First-principles data

InGaAl2N4 (#115)
functional: AM05
CBM effective mass: 0.21 m_e